| compound | symmetry | system | theory | remark | result |
|---|---|---|---|---|---|
| F–Si(100)(2×1) with one Si–F bond per dimer atom | - | O atom (in CH2O2; bonded to C, and to Si of the surface) of reacted HCOOH (inserted into a surface Si-Si bond), surface coverage 0.85 nm⁻² | PBEsol ΔSCF on r2SCAN+rVV10 geometries | not checked against measurements; other products may be lower | E$_{B}$(O 1s) − E$_{B}$(O 1s, O bonded to C in HCOOH gas) -0.75 eV |
| amorphous indium-zinc oxide (5:1 In:Zn) | - | O atom (neighbours In at 2.06 Å (which has 5 O), Zn at 2.07 Å (4 O), In at 2.22 Å (6 O), In at 2.26 Å (5 O); 2.63 Å from the defect) at interstitial H (charge -1; as H on metal; nearest metals In at 1.8 Å, In at 2.3 Å, In at 2.5 Å, In at 3.1 Å and In at 3.1 Å) | LAK ΔSCF on r2SCAN geometries | not checked against measurements; a learned potential made the glass; usually not the lowest form at this charge; includes a lasting rearrangement of the glass; without the cell's charged background, about 0.2 eV higher per unit of positive charge | O 1s core-level binding energy shift relative to the O average in the defect-free film -0.12 eV |
| adsorbate-free Mo(110) | - | O atom (bonded to C; one of 3 alike) of intact adsorbed Cr(CO)6, surface coverage 0.89 nm⁻² | RPBE ΔSCF on r2SCAN+rVV10 geometries | not checked against measurements; a charge-transfer final state, so the main line may lie higher | O 1s binding energy shift relative to O bonded to C in gas-phase Cr(CO)$_{6}$ (work function of the adsorbate-free surface added) -2.53 eV |
| low quartz (silicon dioxide) | - | nearest-neighbor V$_{\mathrm{O}}$–Hf$_{\mathrm{Si}}$ pair, charge +2, atom: O with 3 Si at 1.77 to 1.84 Å, 1.8 Å from the defect | r2SCAN ΔSCF | such values missed their lab check; an unsure alignment | ΔE$_{B}$(O 1s) relative to the perfect crystal 3.41 eV; O 1s BE shift due to initial-state effects, relative to the perfect lattice 3.82 eV |
| a-ZrO$_{2}$/a-Al$_{2}$O$_{3}$ stack | - | O atom (bonded to 3 Zr at 2.07 to 2.15 Å; 2.0 Å from the defect's centre; 3.9 Å into the amorphous ZrO2 from the interface) at an O vacancy (charge +2; 5.7 Å into the amorphous ZrO2 from the interface) in a stack | r2SCAN ΔSCF on HSE06 geometries | atoms' shifts narrowly missed their lab check; one small model of the interface; includes a wider rearrangement of the stack | oxygen 1s binding energy minus its average over the interior of the amorphous ZrO$_{2}$ lacking the defect 0.92 eV |
| SiO$_{2}$ on the {0001} faces of 4H-SiC | - | O atom (bonded to 2 Si at 1.64 to 1.66 Å with an angle of 163°; 3.5 Å from the defect's centre; 1.0 Å into the amorphous SiO2 from the interface at the Si face (0001) of 4H-SiC) at an O vacancy with added F (charge +1; 0.9 Å into the amorphous SiO2 from the interface at the Si face (0001) of 4H-SiC) in a stack | HSE06 ΔSCF | atoms' shifts narrowly missed their lab check; one small model of the interface | ΔBE (O 1s, same atom, with defect minus without) 0.47 eV |
| SiO$_{2}$/Si(001) interface | - | O atom (bonded to 2 Si at 1.61 to 1.62 Å with an angle of 138°; 3.8 Å from the defect's centre; 0.3 Å into the Si from the interface) at C on Si's site with added H (charge 0; spin moment 1 μB; 3.7 Å into the Si from the interface) in a stack | r2SCAN ΔSCF on HSE06 geometries | atoms' shifts narrowly missed their lab check; one small model of the interface; the mean of any spin-split line | ΔBE (O 1s, same atom, with defect minus without) -0.02 eV |
| amorphous Al2O3 on amorphous SiO2 | - | O atom (bonded to 3 Al at 1.78 to 1.88 Å; 2.6 Å from the defect's centre; 5.4 Å into the amorphous Al2O3 from the interface) at an O vacancy (charge -2; 5.2 Å into the amorphous Al2O3 from the interface) in a stack | PBEsol ΔSCF on HSE06 geometries | atoms' shifts narrowly missed their lab check; one small model of the interface | ΔBE (O 1s, same atom, with defect minus without) -0.90 eV; O 1s chemical shift due to initial-state effects, relative to the same atom in the defect-free system -0.54 eV; final-state (screening) contribution to the O 1s binding energy shift relative to the same atom in the defect-free structure -0.36 eV |
| amorphous indium-zinc oxide (2:1 In:Zn) | - | O atom (neighbours Zn at 2.05 Å (which has 4 O), In at 2.10 Å (5 O), In at 2.22 Å (7 O), In at 2.24 Å (5 O); 3.9 Å from the defect) at an O vacancy holding one H (charge +1; as H on metal; the missing O was bonded to 4 In and 1 Zn; nearest metals Zn at 2.1 Å, In at 2.3 Å, In at 2.3 Å, In at 2.5 Å and In at 2.7 Å) | LAK ΔSCF on r2SCAN geometries | not checked against measurements; a learned potential made the glass; without the cell's charged background, about 0.2 eV higher per unit of positive charge | O 1s core-level binding energy shift relative to the O average in the defect-free film 0.48 eV |
| HfZrO4 | Pc | Ti on Hf's site next to Y on Hf's site, polar orthorhombic phase, Hf and Zr in alternate (001) planes, charge -1, atom: O with 1 Ti at 1.82 Å, 1 Zr at 2.24 Å and 1 Y at 2.34 Å, 1.8 Å from the defect | HSE06 ΔSCF on r2SCAN geometries | such values missed their lab check | O 1s binding energy shift with respect to the corresponding site in the pristine bulk -0.17 eV; O 1s core-level binding energy shift relative to the average over O sites in the perfect crystal -0.41 eV |
| clean h-La$_{2}$O$_{3}$(0001) surface | - | O atom (bonded to H and C, and to 2 La of the surface) of intact adsorbed HCOOH, surface coverage 0.83 nm⁻² | PBEsol ΔSCF on r2SCAN+rVV10 geometries | its lab check passed, but had no case like this; the substrate's O line converged slowly; at best metastable, as a reacted form is lower; a bond of the surface opens; a little less sure, as it converged slowly | XPS chemical shift of O 1s from the substrate component 3.61 eV |
| amorphous indium-gallium oxide (1:1 In:Ga) | - | O atom (neighbours Ga at 1.96 Å (which has 5 O), In at 2.03 Å (4 O), In at 2.16 Å (5 O); 2.79 Å from the defect) at an O vacancy holding one H (charge +1; as H on metal; the missing O was bonded to 1 In and 2 Ga; nearest metals Ga at 1.9 Å, Ga at 1.9 Å, In at 2.4 Å, In at 3.4 Å and Ga at 3.5 Å) | LAK ΔSCF on r2SCAN geometries | not checked against measurements; a learned potential made the glass; without the cell's charged background, about 0.2 eV higher per unit of positive charge | O 1s core-level binding energy shift relative to the O average in the defect-free film 0.13 eV |
| amorphous HfO2 on amorphous SiO2 | - | added O atom (bonded to 1 O at 1.44 Å, 1 Si at 1.74 Å and 1 Hf at 2.18 Å; 0.3 Å into the amorphous HfO2 from the interface) at interstitial O (charge 0; 0.3 Å into the amorphous HfO2 from the interface) in a stack | HSE06 ΔSCF | atoms' shifts narrowly missed their lab check; one small model of the interface; a lower structure may be missing | oxygen 1s binding energy minus its average over the interior of the amorphous HfO$_{2}$ lacking the defect 3.38 eV |
| InAs(110) (clean surface) | - | O atom (in ClMoO2; bonded to Mo, and to In of the surface; one of 2 alike) of the adsorbed product of the step MoO2Cl2 → MoO2Cl* + Cl*, surface coverage 0.64 nm⁻² | HSE06 ΔSCF on r2SCAN+rVV10 geometries | not checked against measurements; the product may have lower forms; less sure, as electrons probably drifted into a level that the hole pulls down | E$_{B}$(O 1s) − E$_{B}$(O 1s, O bonded to Mo in MoO$_{2}$Cl$_{2}$ gas) -2.67 eV |
| amorphous InGaZnO_x (In/Ga/Zn molar ratio 1/4/1) | - | O atom (neighbours Ga at 1.84 Å (which has 4 O), Zn at 1.88 Å (4 O), Ga at 1.93 Å (5 O)), defect-free, melt-quenched sample 4 | r2SCAN ΔSCF | not checked against measurements; a learned potential made the glass | O 1s core-level binding energy shift relative to the O average in the defect-free film -0.16 eV |
| monoclinic ZrO2 | P21/c | Sc on Zr's site next to a vacancy of O, charge -1, on the O site with 4 Zr at 2.15 to 2.27 Å, atom: O with 2 Zr at 2.03 to 2.12 Å and 1 Sc at 2.05 Å, 2.0 Å from the defect | HSE06 ΔSCF on r2SCAN geometries | such values missed their lab check | O 1s binding energy shift with respect to the corresponding site in the pristine bulk -0.47 eV; O 1s core-level binding energy shift relative to the average over O sites in the perfect crystal -0.72 eV |